Simulation summary

Crystal  Symmetry  Functional  Result
Zr2Pd3Cu  P4mm  DFT-r2SCAN  maximum ρλ over the transport axes 27.9 ×10⁻¹⁶ Ω m²
Zr2S3 (zirconium sulfide)  P-31c, #163  DFT-r2SCAN  maximum ρλ over the transport axes 86.7 ×10⁻¹⁶ Ω m²
Tl3SbO7  Cmcm, #63  DFT-r2SCAN  maximum ρλ over the transport axes 648 ×10⁻¹⁶ Ω m²
Ba8RhAu2Sb (barium rhodium gold antimonide)  P2/m, #10  DFT-r2SCAN  maximum ρλ over the transport axes 110 ×10⁻¹⁶ Ω m²
Y5SnSe4 (yttrium tin selenide)  I4/m, #87  r²SCAN+rVV10  maximum ρλ over the transport axes 20.9 ×10⁻¹⁶ Ω m²
intermetallic Y2Ni3Zn  Fmmm, #69  DFT-r2SCAN  maximum ρλ over the transport axes 15.0 ×10⁻¹⁶ Ω m²; transport spin polarization 10 %
In3Se (indium selenide)  R-3m, #166  r²SCAN+rVV10  maximum ρλ over the transport axes 15.3 ×10⁻¹⁶ Ω m²
Sc4O5 (scandium oxide)  I4/m, #87  DFT-r2SCAN  maximum ρλ over the transport axes 18.7 ×10⁻¹⁶ Ω m²